At the DFT-PBEsol level, Ru$_{2}$Co (11$\bar{2}$0) (space group P$\bar{6}$m2, No. 187) (7.9 Å slab) shows a total magnetic moment per atom of 0.54 μB per atom. According to DFT (r2SCAN), Cu$_{4}$PtAg$_{4}$ (space group I4/mmm, No. 139) (remark: doubtful: the cell and its end members may not have kept one structure) has a formation energy referenced to the I4/mmm phases of Pt$_{5}$Ag$_{4}$ and Cu$_{5}$Ag$_{4}$ of -43.12 meV/atom. At the HSEsol level, WTi$_{2}$O$_{6}$ (space group P$\bar{3}$1m, No. 162) shows a total magnetic moment per atom of 0.22 μB per atom. At the DFT (r2SCAN) level, a cadmium substitutional on copper (CdCu) in MnCo$_{2}$CuN (space group P2/m, No. 10) (1 out of 6) shows an electronic density of states near the Fermi level (within about 0.4 eV) of 0.542 states/eV per atom, a spin polarisation near the Fermi level of -52.62 %, a cell spin magnetic moment of 38.99 μB and a largest local spin magnetic moment μ$_{spin}$ of 3.255 μB.